{"formula": "α-cristobalite SiO2(101) with a single-silanol surface concentration of 4.9 × 10¹⁴ cm⁻²", "case": "reaction Ge-O-H* + SiH3(NiPr2) → Ge-O-SiH3* + HNiPr2 (next cycle's ligand exchange; following O-H* + GeCl4 → O-GeCl3* + HCl and then O-GeCl3* + H2O → O-GeCl2(OH)* + HCl and then O-GeCl2(OH)* + H2O → O-GeCl(OH)2* + HCl and then O-GeCl(OH)2* + H2O → O-Ge(OH)3* + HCl; the grafted Ge is bonded to one O of the surface), computational cell spanning 1.63 nm^2", "xc": "r2SCAN+rVV10", "remark": "the saddle covers only a later part of the step", "zero-point correction to the activation barrier (from the start of the path) [eV]": 0.07, "ΔZPE (separated reactants → transition state) [eV]": 0.07}
{"formula": "Ge(111) with a monolayer of Br (one on each outermost Ge atom)", "case": "etch step Br2(g) → Br (on a further Br) + Br (on the site's neighbour Br and a further Br), with none of the surface's bonds parted (the first reaction of Br2 near the Ge-Ge back bond of (*Ge)3GeBr), lateral cell size: 1.25 nm²", "xc": "r2SCAN+rVV10", "ZPE correction to the activation energy from the adsorbed state [eV]": 0.00, "ΔZPE (separated reactants → TS) [eV]": 0.00, "ZPE correction to the reactant adsorption energy [eV]": 0, "ZPE correction to the reaction energy (separated reactants → product) [eV]": 0.01}